dehydrated amorphous SiO2 with 1.4 free OH groups per nm² and strained, exposed Si atoms, reaction O-H* + Ru(tmm)(CO)3 → O-Ru(CO)3(tmm·H)* (Ru(tmm)(CO)3 = tricarbonyl(trimethylenemethane)ruthenium) at a full inhibitor layer of aniline (bound by aniline → C6H6N* + H*; 1.4 per nm²), less one molecule per cell,, lateral cell area: 1.45 nm² by r2SCAN+rVV10 (remark: not checked against measurements; one patch of a glass that a learned potential made; the slab has a lower form) -> saddle-point energy relative to the isolated reactants 0.40 eV, Ea from the adsorbed state 1.07 eV, shift of the transition-state energy by the inhibitor, inhibited less uninhibited surface, each at its best site 0.19 eV, reaction energy to the adsorbed products, relative to the separated reactants -0.93 eV